According to transition-state theory on r2SCAN+rVV10, the reaction Si-H + NH3 → Si-NH2 + H2 of one molecule with one Si-H bond in Si<sub>52</sub>N<sub>56</sub>H<sub>16</sub> supercell representing Si-rich amorphous SiN:H with 13 at% H (at one 1.49 Å bond picked for a low product, with the attacked Si bonded to 1 H, 2 N and 1 Si, and the leaving H to 1 Si) (remark: not checked against measurements; the glass is a bond-switching model; no tunnelling or back reaction) has a log10 prefactor (s⁻¹, incl. ZPE term, 900 °C) of 12.4.